Computed values

ZrSnO3 (No. 221), cell parameters taken from PbZrO3 / PBE / electron band mass: 0.25 m_e
magnesium hafnate (No. 99) / LDA / electron band mass: 0.39 m_e
In2CdSiO6 (No. 87) / LDA (remark: doubtful: the gap is so narrow that the bands may be inverted) / electron band mass: 0.51 m_e
InCu2ScO4 (No. 164), -2% strain applied along the [1-100] axis / GLLB-SC / electron band mass: 0.51 m_e
GeHf5N8 (No. 166) / PBEsol / electron band mass: 0.26 m_e
molybdenum sulfide selenide (No. 12) / rVV10 (remark: doubtful) / electron band mass: 0.60 m_e
Li4GeCO6 (No. 5) / PBEsol / electron band mass: 1.27 m_e
Ti2PbSrO6 (No. 123), under biaxial strain of -1% in the (001) plane / r2SCAN (remark: doubtful) / electron band mass: 0.66 m_e
lithium scandium tetrafluoride (No. 166) / r2SCAN (remark: doubtful) / electron band mass: 7.87 m_e
NbOBrI, free-standing 2D crystal / LAK / electron band mass: 0.60 m_e
SnSi5 (No. 157) / PW91 / electron band mass: 0.28 m_e
boron nitride (No. 42) / LDA (VWN) / electron band mass: 0.47 m_e